Computed values

tetragonal Zr2Rh2Ag (P4/mbm, #127) by r2SCAN+SOC (remark: doubtful) → density of states within about 0.2 eV of the Fermi level 0.740 states/eV per atom
Hf4NbC2N3 (I4mm), neutral C vacancy (next to 2 Hf and 4 Nb), 50-atom cell by r2SCAN+SOC → density of states within about 0.4 eV of the Fermi level 0.288 states/eV per atom
monoclinic AuSn2 (C2/c, #15), point defect Bi_Sn, sublattice concentration 1/16 by TM (remark: doubtful: it includes the strain energy of another functional's geometry) → substitution energy 0.45 eV
tetragonal Hf5Al11 (P4mm, #99) by rev-vdW-DF2 → density of states within about 0.4 eV of the Fermi level 0.376 states/eV per atom